{"formula": "tantalum nitride (TaN)", "sg": "No. 187", "case": "one S atom captured by the Ta monovacancy, S coordinated by 2 N", "xc": "r²SCAN", "vibrational energy ħω of S in the fixed host (lowest of three modes) [meV]": 31, "vibrational energy ħω of S in the fixed host (middle of three modes) [meV]": 32, "vibrational energy ħω of S in the fixed host (highest of three modes) [meV]": 36}
{"formula": "titanium (Ti)", "sg": "No. 194", "case": "interstitial sulfur diffusion, transition state (highest barrier) for (001) in-plane diffusion, S surrounded by 6 Ti, host Ti off its lattice positions", "xc": "r²SCAN", "vibrational energy ħω of S in the fixed host (lower of two modes across the path) [meV]": 41, "vibrational energy ħω of S in the fixed host (higher of two modes across the path) [meV]": 57}